SiH2F adsorbed on Ir(111); r2SCAN+rVV10//rev-vdW-DF2 (remark: the same calculation in rev-vdW-DF2 missed its lab check); energy of formation from HF(g), SiH₄(g) and H₂(g) -2.59 eV
AlH3Br adsorbed on Al-terminated γ-TiAl(110); optB88-vdW//rev-vdW-DF2 (remark: the same calculation in rev-vdW-DF2 missed its lab check; a bond is so stretched that an adsorbate may be little more than its pieces; some starts fell apart, so it may be short-lived); formation energy w.r.t. Al(s) + HBr(g) + H₂(g) -2.77 eV
adsorbed CH₂C(CH)OH on Rh(111); optB88-vdW//rev-vdW-DF2 (remark: the same calculation in rev-vdW-DF2 missed its lab check); energy of formation from CH₄(g), H₂O(g) and H₂(g) 2.76 eV
CH2N(C)CHC adsorbed on Ni-terminated δ-Ni2Si(100) (axes b < a < c); optB88-vdW//rev-vdW-DF2 (remark: the same calculation in rev-vdW-DF2 missed its lab check); energy of formation from CH₄(g), NH₃(g) and H₂(g) 7.01 eV
defect of charge +2 consisting of holes self-trapped as a peroxide in a loosely packed amorphous InGaZnO₄ network of density 4.75 g/cm³, average of sites at the valence band top, EF set to the conduction band minimum, perfect film as the energy zero; r2SCAN (remark: a learned potential made the glass; not checked against measurements, and a related check on crystals missed); formation energy in charge state +2 3.48 eV
Hf(NH₃)F adsorbed on the Hf/N-terminated HfN(100) surface; RPBE//rev-vdW-DF2 (remark: the same calculation in rev-vdW-DF2 missed its lab check; the program warned about an electronic state); formation energy relative to Hf(s), HF(g), NH₃(g) and H₂(g) -1.11 eV
self-trapped holes (peroxide, charge state +2) in amorphous In-Ga-O (In:Ga = 1:1), average of sites at the valence band top, EF set to the conduction band minimum, perfect film as the energy zero; HSE06 (remark: a learned potential made the glass; not checked against measurements, and a related check on crystals missed); formation energy in charge state +2 3.19 eV
CCHCHCHCHC adsorbed on C54-TiSi₂(111) with Si termination; rev-vdW-DF2 (remark: this method missed its lab check); formation energy relative to CH₄(g) and H₂(g) 7.22 eV
Si(CH3)2 adsorbed on W(110); RPBE//rev-vdW-DF2 (remark: the same calculation in rev-vdW-DF2 missed its lab check); energy of formation from CH₄(g), SiH₄(g) and H₂(g) 0.11 eV
a-Ga-Zn-O (Ga:Zn = 5:1) containing an O_i defect, at a site where it rests at charge 0 as a peroxide ion, with O bonded to Ga at 1.84 Å, and O bonded to Ga at 1.87 Å, Ga at 1.93 Å, Fermi level at the conduction band minimum, against ½O2; HSE06 (remark: a learned potential made the glass; not checked against measurements, and a related check on crystals missed; a single hole may be bound too weakly; one site in one model; a lower form of another sort isn't counted); formation energy in charge state -1 0.09 eV
a-Ga-Zn-O (Ga:Zn = 1:2) containing an F_i defect, fluoride site in the -1 state, F bound to 2 Zn (2.03, 2.16 Å), EF at the CB edge, ref. ½F₂; HSE06 (relaxed in HSE06) (remark: a learned potential made the glass; not checked against measurements; one site in one model); formation energy in charge state -1 -3.19 eV
adsorbed AlI₂ on Mo(321); rev-vdW-DF2 (remark: this method missed its lab check; a bond is so stretched that an adsorbate may be little more than its pieces; some starts fell apart, so it may be short-lived); formation energy w.r.t. Al(s) + HI(g) + H₂(g) -4.51 eV
adsorbed CH₃CH₂CH₂C on Ru(0001); rev-vdW-DF2 (remark: this method missed its lab check); formation energy relative to CH₄(g) and H₂(g) 1.89 eV
N_O defect in a-Ga-Zn-O (Ga/Zn = 1/1), threefold O site in the pristine host with Ga at 1.80 Å and Zn at 1.85 and 1.96 Å, EF = EC, ½N₂ and ½O₂ as references; DD-PBE0 (remark: a learned potential made the glass; not checked against measurements, and a related check on crystals missed; one site in one model); formation energy in charge state +1 6.72 eV; formation energy in charge state -1 3.13 eV
substitutional F at the O site in a-InGaZnO with In:Ga:Zn = 3:1:1, O site originally coordinated by Zn (2.07 Å) and three In (2.12, 2.16, 2.22 Å), EF at the CBM, referenced to ½F₂ and ½O₂; HSE06 (remark: a learned potential made the glass; not checked against measurements; one site in one model); formation energy in charge state +1 -0.89 eV
substitutional F at the O site in a-InGaZnO with In:Ga:Zn = 1:2:1, relative to half a molecule each of F₂ and O₂, electron chemical potential at the CBM, O site with original nearest neighbours Ga at 1.85, 1.86 Å and In at 2.22 Å; HSE06 (remark: a learned potential made the glass; not checked against measurements; one site in one model); formation energy in charge state +1 -0.75 eV; formation energy in charge state -1 0.37 eV
SiHI adsorbed on Ru/Si-terminated CsCl-type RuSi(110); RPBE//rev-vdW-DF2 (remark: the same calculation in rev-vdW-DF2 missed its lab check); energy of formation from SiH₄(g), HI(g) and H₂(g) -1.15 eV
N on O's site in amorphous In-Zn oxide (In:Zn = 5:1), mean over sites, Fermi level at the conduction band minimum, against ½N2 and ½O2; HSE06 (relaxed in HSE06) (remark: a learned potential made the glass; not checked against measurements, and a related check on crystals missed); formation energy in charge state +1 4.76 eV; formation energy in charge state 0 4.68 eV; formation energy in charge state -1 4.46 eV
atomic Ni adsorbed on Al/Ni-terminated NiAl(110); optB88-vdW//rev-vdW-DF2 (remark: the same calculation in rev-vdW-DF2 missed its lab check); ΔEf (reference: Ni(s)) 0.92 eV
AlH(N(CH₃)₃) adsorbed on Al-terminated Al₃Ti(110); rev-vdW-DF2 (remark: this method missed its lab check); formation energy relative to Al(s), CH₄(g), NH₃(g) and H₂(g) 1.47 eV
Ti(HN(CH3)2)(N(CH3)2)2CpN adsorbed on N/Ti-terminated TiN(100); optB88-vdW//rev-vdW-DF2 (remark: the same calculation in rev-vdW-DF2 missed its lab check); formation energy relative to Ti(s), CH₄(g), NH₃(g) and H₂(g) 7.37 eV
F on O's site in amorphous In2O3, at an O site originally bonded to In at 2.10 Å, In at 2.18 Å, In at 2.21 Å, In at 2.22 Å, Fermi level at the conduction band minimum, against ½F2 and ½O2; r2SCAN (remark: a learned potential made the glass; not checked against measurements; one site in one model; in a larger cell the conduction band may take its electrons; includes a lasting rearrangement of the glass); formation energy in charge state -1 0.62 eV
H interstitial near the Si₃N₄–Si(001) interface, 7.2 Å into the Si from interface 1, bonded to 2 Si at charge +1, bonded to 1 Si at charge -1, Fermi level at the VBM of Si, against H2 molecules; HISS (remark: one site in one model; not checked against measurements); defect formation energy in charge state +1 0.59 eV; defect formation energy in charge state 0 1.77 eV; defect formation energy in charge state -1 2.75 eV
oxygen vacancy in amorphous In–Zn–O (In:Zn = 1:5), averaged over sites, Fermi level at EC, chemical potential from ½O₂; HISS (remark: a learned potential made the glass; not checked against measurements); formation energy in charge state +2 3.71 eV
SiHCH₂CHCH₂ on the Si-terminated (111) surface of NiSi₂; RPBE//rev-vdW-DF2 (remark: the same calculation in rev-vdW-DF2 missed its lab check); energy of formation from CH₄(g), SiH₄(g) and H₂(g) 2.95 eV
atomic H adsorbed on Al-terminated θ-CuAl2(001) precovered with 15.7 Al per nm², 1.46 nm² cell; RPBE//rev-vdW-DF2 (remark: the same calculation in rev-vdW-DF2 missed its lab check on clean surfaces); energy of formation from H₂(g) -0.06 eV; change in adsorbate binding energy from the clean surface (positive = weakened, negative = strengthened) -0.03 eV
F interstitial in 1:4:1 (In:Ga:Zn) amorphous In-Ga-Zn oxide, fluoride site in the -1 state, F bound to 2 Ga (1.96, 2.11 Å), EF at the CB edge, ref. ½F₂; HSE06 (relaxed in HSE06) (remark: a learned potential made the glass; not checked against measurements; one site in one model); formation energy in charge state -1 -3.11 eV
substitutional N at the O site in a-InGaZnO with In:Ga:Zn = 2:1:3, original O coordination: 1 Ga at 1.86 Å, 2 Zn at 1.99 and 2.07 Å, 1 In at 2.24 Å, electron chemical potential at the CBM, referred to half a molecule each of N₂ and O₂; DD-PBE0 (remark: a learned potential made the glass; not checked against measurements, and a related check on crystals missed; one site in one model); formation energy in charge state +1 6.16 eV; formation energy in charge state -1 3.03 eV
Pt(CH3)3Cp adsorbed on Si-terminated PtSi(011) (axes b < a < c); RPBE//rev-vdW-DF2 (remark: the same calculation in rev-vdW-DF2 missed its lab check); formation energy (against Pt(CH3)3Cp(g)) 0.12 eV; formation energy w.r.t. Pt(s) + CH₄(g) + H₂(g) 10.20 eV
Si-terminated CoSi₂(111) slab carrying adsorbed Co(CH₃CH(CH₃)NCHCNCH(CH₃)CH₃); optB88-vdW//rev-vdW-DF2 (remark: the same calculation in rev-vdW-DF2 missed its lab check); formation energy relative to Co(s), CH₄(g), NH₃(g) and H₂(g) 5.47 eV
a-Ga-Zn-O (Ga:Zn = 2:1) containing an F_i defect, fluoride site in the -1 state, F–cation distances 1.98 Å (Zn), 2.21 Å (Ga), 2.24 Å (Ga), EF at the CB edge, vs. ½F₂; HISS (remark: a learned potential made the glass; not checked against measurements; one site in one model; includes a lasting rearrangement of the glass); formation energy in charge state -1 -4.04 eV
CNH on the Al-terminated (110) surface of Al₃Ta; RPBE//rev-vdW-DF2 (remark: the same calculation in rev-vdW-DF2 missed its lab check); energy of formation from CH₄(g), NH₃(g) and H₂(g) 2.98 eV